Simulation summary

We ran DFT (PBE) on ordered LiCd0.5Zn0.5P in R3m (+1% biaxial strain parallel to (0001)) and found that its calculated band-gap energy is 1.01 eV. When Al3Cu2Ni in Fmm2 is calculated with DFT (PBE) (remark: doubtful: it includes the strain energy of another functional's geometry), the formation energy from the elements is -0.15 eV/atom.